Computed values

addition reaction MoO$_2$I$_2$ + BH$_3$ → MoH(O)(BH$_2$O)I$_2$ in the gas phase / CCSD(T)//ωB97X-D3(BJ) (remark: not checked against measurements; one step's saddle wasn't found in DFT; its basis overbinds saddles with such heavy atoms, so the barrier is probably too low) / enthalpy of the singlet transition state for step 2 of 2 relative to the separated reactants at 298 K: -53.4 kJ/mol
dimerized Si(100) (2×1) with a single F chemisorbed on every dimer atom, one impact of a neutral 25 eV Ar atom, incident along the normal, on a line that passes 1.31 Å from Si 2.5 Å below the top and 0.63 Å from Si 3.9 Å below the top, slab at 0 K, at the moment of the greatest force on the projectile / PBEsol on r²SCAN geometries (remark: not checked against measurements; one trajectory, not a mean) / potential energy with respect to the substrate at rest and the projectile at infinite separation: 9.19 eV